Calculated properties

wurtzite AlN (space group P63mc), C on Al's site, charge -2, spin 1/2, about Cs symmetry, nucleus: Al with 4 N at 1.86 to 1.90 Å, 2.95 Å from the atom with the most spin, mean of 2 alike by r²SCAN on HSE06 geometries (remark: this charge is never the stable one; the isotropic part lacks core polarization) -> isotropic ²⁷Al HFCC 18.7 MHz, ²⁷Al dipolar hyperfine coupling b (A∥ = a_iso + 2b) 2.12 MHz
α-Al2O3 (space group R-3c, #167), magnesium–hydrogen complex (Mg_{Al}–H_{i}), charge +1, spin 1/2, about C1 symmetry, nucleus: Al with 6 O at 1.84 to 2.05 Å, 1.99 Å from the atom with the most spin by r²SCAN on HSE06 geometries (remark: this charge is never the stable one; the isotropic part lacks core polarization) -> isotropic ²⁷Al HFCC -12.2 MHz, ²⁷Al dipolar hyperfine coupling b (A∥ = a_iso + 2b) 0.71 MHz